r²SCAN0 gives FeSb2O4 (space group P42/mbc) (remark: in its own antiferromagnetic order) a net magnetization of 0.00 μB/atom.